LiNaAg2O2 (C2/c), neutral Ag-on-Na antisite, 24-atom cell, from the pure elements by GGA-PBE → defect formation enthalpy ΔH_f 1.69 eV